DFT results

InCu4Pd (No. 216), neutral hydrogen at an interstitial site (H_i), 24-atom cell by r²SCAN -> density of states within about 0.4 eV of the Fermi level 0.320 states/eV per atom
Al2Fe3 (100) surface (No. 43), 6.4 Å film by HISS (remark: doubtful: the cells may differ in a second way, such as a distortion that only some of them made, so their differences needn't come from the stated change) -> magnetic moment 1.72 μB per atom